Q: What does r2SCAN give for an In atom (neighbours O at 2.07, 2.16, 2.18, 2.19, 2.33 and 2.36 Å; nearest metal Ga at 3.15 Å; 3.94 Å from the defect) at an O vacancy with one H 2.5 Å away (charge 0; as H on metal; the missing O was bonded to 2 In and 2 Zn; the metals nearest to the vacant site are In at 2.3 Å, Zn at 2.4 Å, Zn at 2.4 Å, In at 2.8 Å and Zn at 2.9 Å) in non-crystalline InGaZnO4 (remark: a learned potential made the glass; it may ionize in a larger cell; this form is never the stable one in HSE06)?
A: The s contribution to the local spin moment in the PAW sphere is 0.007 electrons, the p spin population ρ_p inside the atom's PAW sphere is 0.001 electrons and the d-orbital spin population in the atom's PAW sphere is 0.001 electrons.

Task: estimate the r2SCAN result for a Ga atom (neighbours O at 1.84, 1.86, 1.87 and 1.89 Å; nearest metal Ga at 2.84 Å; 6.2 Å from the defect) at an O vacancy holding one H (charge 0; as H on metal; the missing O was bonded to 1 In, 1 Ga and 1 Zn; nearest metals Zn at 2.3 Å, Ga at 2.4 Å, In at 2.6 Å, Ga at 2.9 Å and Zn at 3.1 Å) in non-crystalline In–Ga–Zn oxide with [In]:[Ga]:[Zn] = 1:4:1 (remark: a learned potential made the glass; this form is never the stable one in HSE06).
Answer: s contribution to the local spin moment in the PAW sphere 0.003 electrons, p spin population ρ_p inside the atom's PAW sphere 0.002 electrons and d-orbital spin population in the atom's PAW sphere 0.001 electrons

Q: What does HSE06 on r2SCAN geometries give for an In atom (neighbours O at 2.14, 2.19, 2.23 and 2.42 Å; nearest metal Zn at 3.07 Å; 2.22 Å from the defect) with the most spin in its sphere at an O vacancy holding one H (charge 0; as H on metal; the missing O was bonded to 3 In; nearest metals In at 2.1 Å, In at 2.2 Å, In at 2.8 Å, In at 3.5 Å and Zn at 3.6 Å) in amorphous In-Zn oxide (In:Zn = 1:5) (remark: a learned potential made the glass; it may ionize in a larger cell; this form is never the stable one in HSE06)?
A: The s contribution to the local spin moment in the PAW sphere is 0.234 electrons, the p spin population ρ_p inside the atom's PAW sphere is 0.077 electrons and the d-orbital spin population in the atom's PAW sphere is 0.003 electrons.

Q: What does LAK on r2SCAN geometries give for an In atom (neighbours O at 2.07, 2.15, 2.18, 2.20, 2.27 and 2.28 Å; nearest metal Ga at 3.20 Å; 6.24 Å from the defect) at an O vacancy holding one H (charge 0; as H on metal; the missing O was bonded to 3 In and 1 Ga; nearest metals Ga at 2.1 Å, In at 2.5 Å, In at 2.7 Å, In at 3.2 Å and In at 3.2 Å) in a-InGaO (In:Ga = 1:1) (remark: a learned potential made the glass; this form is never the stable one in HSE06)?
A: The s contribution to the local spin moment in the PAW sphere is 0.003 electrons, the p spin population ρ_p inside the atom's PAW sphere is 0.000 electrons and the d-orbital spin population in the atom's PAW sphere is 0.000 electrons.

Task: estimate the LAK on r2SCAN geometries result for a Ga atom (neighbours O at 1.79, 1.83, 1.86 and 2.02 Å; nearest metal Ga at 2.82 Å; 2.17 Å from the defect) at an O vacancy (charge +1; the missing O was bonded to 3 Ga; nearest metals Ga at 1.9 Å, Ga at 2.2 Å, Ga at 3.1 Å, Ga at 3.1 Å and Ga at 3.2 Å) in amorphous Ga2O3 (remark: a learned potential made the glass; this form is never the stable one in HSE06).
Answer: s contribution to the local spin moment in the PAW sphere 0.004 electrons, p spin population ρ_p inside the atom's PAW sphere 0.007 electrons and d-orbital spin population in the atom's PAW sphere 0.002 electrons

Q: What does HSE06 on r2SCAN geometries give for a Ga atom (neighbours O at 1.85, 1.89 and 1.93 Å; H at 2.03 Å; nearest metal Zn at 2.95 Å; 1.92 Å from the defect) with the most spin in its sphere at an O vacancy holding one H (charge 0; as H on metal; the missing O was bonded to 3 Ga; nearest metals Ga at 1.9 Å, Ga at 2.0 Å, Ga at 2.4 Å, Zn at 2.9 Å and Zn at 3.4 Å) in a-GaZnO (Ga:Zn = 1:1) (remark: a learned potential made the glass; it may ionize in a larger cell; this form is never the stable one in HSE06)?
A: The s contribution to the local spin moment in the PAW sphere is 0.178 electrons, the p spin population ρ_p inside the atom's PAW sphere is 0.100 electrons and the d-orbital spin population in the atom's PAW sphere is 0.001 electrons.

Q: What does HSE06 on r2SCAN geometries give for an In atom (neighbours O at 2.06, 2.14, 2.21, 2.25 and 2.26 Å; nearest metal Zn at 3.01 Å; 3.97 Å from the defect) at an O vacancy with one H 2.7 Å away (charge 0; as H on metal; the missing O was bonded to 2 In and 1 Zn; the metals nearest to the vacant site are In at 1.7 Å, Zn at 2.1 Å, In at 2.2 Å, In at 3.1 Å and Zn at 3.7 Å) in a-InZnO (In:Zn = 1:1) (remark: a learned potential made the glass; this form is never the stable one in HSE06)?
A: The s contribution to the local spin moment in the PAW sphere is 0.002 electrons, the p spin population ρ_p inside the atom's PAW sphere is 0.001 electrons and the d-orbital spin population in the atom's PAW sphere is 0.001 electrons.

Q: What does r2SCAN give for an H atom (neighbours Ga at 1.58 Å (which has 3 O); nearest O at 2.45 and 2.64 Å) at an O vacancy with one H 2.0 Å away (charge 0; as H on metal; the missing O was bonded to 2 Ga and 1 Zn; the metals nearest to the vacant site are Ga at 1.6 Å, Zn at 2.1 Å, Ga at 2.3 Å, Ga at 3.1 Å and Zn at 3.1 Å) in amorphous In-Ga-Zn oxide (In:Ga:Zn = 1:2:1) (remark: a learned potential made the glass; this form is never the stable one in HSE06)?
A: The s contribution to the local spin moment in the PAW sphere is 0.010 electrons.

Task: estimate the r2SCAN result for an O atom (neighbours Zn at 1.85 Å (which has 3 O), Zn at 1.98 Å (5 O), In at 2.17 Å (4 O); 2.78 Å from the defect) at an O vacancy holding one H (charge 0; as H on metal; the missing O was bonded to 1 In, 1 Ga and 2 Zn; nearest metals Ga at 1.9 Å, Zn at 2.0 Å, Zn at 2.3 Å, In at 2.8 Å and Ga at 3.6 Å) in amorphous In-Ga-Zn oxide (In:Ga:Zn = 1:3:6) (remark: a learned potential made the glass; it may ionize in a larger cell; this form is never the stable one in HSE06).
Answer: s contribution to the local spin moment in the PAW sphere 0.008 electrons and p spin population ρ_p inside the atom's PAW sphere 0.053 electrons

Task: estimate the LAK on r2SCAN geometries result for an O atom (neighbours Zn at 1.98 Å (which has 5 O), In at 2.07 Å (6 O), In at 2.08 Å (4 O); 2.6 Å from the defect) at an O vacancy with one H 3.4 Å away (charge 0; as H on metal; the missing O was bonded to 3 In and 1 Zn; the metals nearest to the vacant site are Ga at 1.7 Å, In at 1.8 Å, In at 2.3 Å, Zn at 2.9 Å and In at 3.6 Å) in non-crystalline In–Ga–Zn oxide with [In]:[Ga]:[Zn] = 2:1:1 (remark: a learned potential made the glass; this form is never the stable one in HSE06).
Answer: s contribution to the local spin moment in the PAW sphere 0.006 electrons and p spin population ρ_p inside the atom's PAW sphere 0.063 electrons

Q: What does LAK on r2SCAN geometries give for an O atom (neighbours Ga at 1.80 Å (which has 3 O), Ga at 1.81 Å (4 O); 3.23 Å from the defect) at an O vacancy holding one H (charge 0; as H on metal; the missing O was bonded to 2 In, 1 Ga and 1 Zn; nearest metals In at 2.0 Å, Zn at 2.2 Å, Ga at 2.4 Å, In at 2.9 Å and Ga at 3.5 Å) in non-crystalline In–Ga–Zn oxide with [In]:[Ga]:[Zn] = 2:3:1 (remark: a learned potential made the glass; it may ionize in a larger cell; this form is never the stable one in HSE06)?
A: The s contribution to the local spin moment in the PAW sphere is 0.004 electrons and the p spin population ρ_p inside the atom's PAW sphere is 0.055 electrons.

Q: What does LAK on r2SCAN geometries give for an In atom (neighbours O at 2.10, 2.10, 2.12, 2.22 and 2.26 Å; nearest metal Zn at 3.04 Å; 5.07 Å from the defect) at an O vacancy with one H 2.9 Å away (charge 0; as H on metal; the missing O was bonded to 2 In, 1 Ga and 1 Zn; the metals nearest to the vacant site are Ga at 1.6 Å, In at 2.2 Å, In at 2.3 Å, Zn at 2.4 Å and Ga at 3.2 Å) in non-crystalline In–Ga–Zn oxide with [In]:[Ga]:[Zn] = 3:1:1 (remark: a learned potential made the glass; the structure isn't a minimum in HSE06; it may ionize in a larger cell; this form is never the stable one in HSE06)?
A: The s contribution to the local spin moment in the PAW sphere is 0.001 electrons, the p spin population ρ_p inside the atom's PAW sphere is 0.000 electrons and the d-orbital spin population in the atom's PAW sphere is 0.000 electrons.

Task: estimate the r2SCAN result for a Ga atom (neighbours O at 1.87, 1.91 and 1.94 Å; nearest metal Zn at 2.85 Å; 3.33 Å from the defect) with the most spin in its sphere at an O vacancy holding one H (charge 0; as H on metal; the missing O was bonded to 2 Ga and 2 Zn; nearest metals Zn at 1.9 Å, Ga at 2.0 Å, Zn at 2.4 Å, Ga at 2.4 Å and Zn at 3.4 Å) in a-GaZnO (Ga:Zn = 2:1) (remark: a learned potential made the glass; it may ionize in a larger cell; this form is never the stable one in HSE06).
Answer: s contribution to the local spin moment in the PAW sphere 0.141 electrons, p spin population ρ_p inside the atom's PAW sphere 0.076 electrons and d-orbital spin population in the atom's PAW sphere 0.010 electrons

Q: What does HSE06 on r2SCAN geometries give for an O atom (neighbours Ga at 1.85 Å (which has 4 O), Ga at 1.95 Å (5 O), In at 2.13 Å (3 O); 2.87 Å from the defect) at an O vacancy (charge +1; the missing O was bonded to 1 In and 2 Ga; nearest metals In at 2.1 Å, Ga at 2.2 Å, Ga at 2.4 Å, Ga at 2.8 Å and Ga at 2.8 Å) in a-InGaO (In:Ga = 1:5) (remark: a learned potential made the glass; this form is never the stable one in HSE06)?
A: The s contribution to the local spin moment in the PAW sphere is 0.013 electrons and the p spin population ρ_p inside the atom's PAW sphere is 0.067 electrons.

Task: estimate the HSE06 on r2SCAN geometries result for an O atom (neighbours Ga at 1.88 Å (which has 4 O), Ga at 1.91 Å (3 O), Zn at 2.01 Å (4 O); 5.33 Å from the defect) at an O vacancy holding one H (charge 0; as H on metal; the missing O was bonded to 2 Ga and 1 Zn; nearest metals Ga at 1.5 Å, Zn at 2.0 Å, In at 3.0 Å, Zn at 3.2 Å and Zn at 3.3 Å) in non-crystalline In–Ga–Zn oxide with [In]:[Ga]:[Zn] = 1:1:2 (remark: a learned potential made the glass; this form is never the stable one in HSE06).
Answer: s contribution to the local spin moment in the PAW sphere 0.012 electrons and p spin population ρ_p inside the atom's PAW sphere 0.047 electrons

Q: What does r2SCAN give for an O atom (neighbours Ga at 1.81 Å (which has 4 O), Ga at 1.87 Å (3 O), Ga at 2.12 Å (5 O); 3.41 Å from the defect) at an O vacancy holding one H (charge 0; as H on metal; the missing O was bonded to 2 Ga and 2 Zn; nearest metals Zn at 1.8 Å, Ga at 1.9 Å, Ga at 2.0 Å, Zn at 2.2 Å and Ga at 3.3 Å) in amorphous Ga-Zn oxide (Ga:Zn = 5:1) (remark: a learned potential made the glass; it may ionize in a larger cell; this form is never the stable one in HSE06)?
A: The s contribution to the local spin moment in the PAW sphere is 0.010 electrons and the p spin population ρ_p inside the atom's PAW sphere is 0.038 electrons.